Simulation summary

The band of the O-H stretch of hydrogen-bonded OH bonded to Si (one mode per cell) at the reacting site after the step O-H* + Ru(EtCp)(dmpd) → O-Ru(EtCp)* + Hdmpd (dmpd = 2,4-dimethylpentadienyl) on (101)-oriented alpha-cristobalite SiO2 with 4.9 Q3 Si-OH surface sites per nm² (1.6 nm² cell) was studied in GGA-PBEsol (remark: not checked against measurements; the product may have lower forms; rough, from few k-points), where its in-plane IR intensity per cell (x + y) equals 1300 km/mol.
Within r²SCAN+rVV10, the band of the bend of GeH bonded to Ge and two Si (2 modes per cell) at the reacting site after the step SiH2Cl2(g) → SiHCl2* + H* (at the two atoms of one dimer (bare Ge and bare Ge)) on (2×1) reconstruction of clean Si(001) (2.4 nm² cell) (remark: not checked against measurements; this method's intensities are noisy on Si and Ge, and weak ones by twofold or more; the product may have lower forms) is found to have an out-of-plane IR intensity per cell of 0.7 km/mol.
The band of the rock of NH2 bonded to Si (7 modes per cell) at the reacting site before the step N-H* + MoCl5 → N-MoCl4* + HCl on β-Si3N4(0001) with NH2 and NH coverages of 6.0 and 6.0 nm⁻² (1.5 nm² cell) was studied in r²SCAN+rVV10 (remark: not checked against measurements), where its out-of-plane IR intensity per cell equals 7.7 km/mol.
The band of the O-H stretch of hydrogen-bonded OH bonded to two Hf (3 modes per cell) on hydroxylated (-111) face of monoclinic-phase HfO2 with singly coordinated OH at 2.3 nm⁻² and bridging OH at 2.3 nm⁻² (1.3 nm² cell) was studied in GGA-PBEsol (remark: not checked against measurements; rough, from few k-points), where its in-plane IR intensity per cell (x + y) equals 7500 km/mol.